With DFT (PBEsol), we obtain for cubic InN (F-43m, no. 216) a theoretical Vickers hardness (Hv, empirical model) of 7.981 GPa, a polycrystalline P-wave velocity of 5.455 km s⁻¹, a shear sound speed (polycrystalline) of 2.760 km s⁻¹ and a θD from elastic constants of 370.1 K. Experiment gives InN (P63mc) a Vickers hardness of 11.2 GPa and a Debye temperature of 660 K (calorimetric, fit over narrow temperature range, heat capacity Debye fit).
Calculations on NbSiC2 (P3m1) (-1.6% biaxial strain in the (0001) plane) with DFT (PBE) yield an a-axis lattice constant of 3.170 Å, a unit-cell parameter c of 16.70 Å, a crystallographic density Dx of 4.969 g/cm3, an average nearest-neighbour interatomic distance of 1.957 Å, a d_min(C–first shell) of 1.902 Å and a longest C–neighbour distance in the first coordination sphere of 2.167 Å.
With DFT (PBE), we obtain for hexagonal Li2Ni3NbO8 (P63mc, no. 186) (-3% biaxial strain in the (0001) plane) a largest local spin magnetic moment μ_spin of 0.713 Bohr magnetons, an E_strain of 15.33 meV atom⁻¹ and an average in-plane stress (tensile positive) of -8.346 GPa.
Calculations on hexagonal Sc5Sn3 (P63/mcm, no. 193) (on the lattice of Ti5Sn3) with DFT (PBEsol) yield an average DOS within approximately ±0.4 eV of the Fermi level of 0.753 states/eV per atom.